First-principles data

The reaction Mo(cht)(CO)3 → Mo(cht)(CO)2* + CO* (Mo(cht)(CO)3 = tricarbonyl(cycloheptatriene)molybdenum) at a full inhibitor layer of bis(dimethylamino)dimethylsilane (bound by SiMe2(NMe2)2 → SiC4H12N* + C2H6N*; 1.3 per nm²) on W (110), bare (1.48 nm² cell, gas at 10 Pa) was studied in transition-state theory on r²SCAN+rVV10 (remark: not checked against measurements; a spectator ligand has slipped on or left its metal; from a constrained structure, not a true saddle; the inhibitors move aside, over an unknown barrier; the rate leaves out the wait in a deeper state, so may be far too fast; the top may be a constrained point on the way into the layer; with estimated vibrations), where its base-10 logarithm of the reverse rate coefficient in s⁻¹ at 250 °C equals -22.7. The reaction MoCl5 → MoCl4* + Cl* at a full inhibitor layer of trimethoxy(propyl)silane (bound by Si(nPr)(OMe)3 → SiC6H15O3* + ½ H2; 1.9 per nm²) on Ru (0001), bare (1.57 nm² cell, gas at 10 Pa) was studied in transition-state theory on rev-vdW-DF2//r²SCAN+rVV10 (remark: not checked against measurements; an unconfirmed saddle; the inhibitors move aside, over an unknown barrier; with estimated vibrations), where its base-10 logarithm of the reverse rate coefficient in s⁻¹ at 400 °C equals 11.8. The reaction [CH3S]* + Ru(tmm)(CO)3 → [CH3S]Ru(tmm)(CO)2* + CO (Ru(tmm)(CO)3 = tricarbonyl(trimethylenemethane)ruthenium) at a full inhibitor layer of methanethiol (bound by MeSH → CH3S* + ½ H2; 6.2 per nm²) on clean TiN(100) surface (1.78 nm² cell, gas at 10 Pa) was studied in transition-state theory on r²SCAN+rVV10 (remark: not checked against measurements; an unconfirmed saddle; its electronic state is in doubt; with estimated vibrations), where its base-10 logarithm of the reverse rate coefficient in s⁻¹ at 250 °C equals 8.8.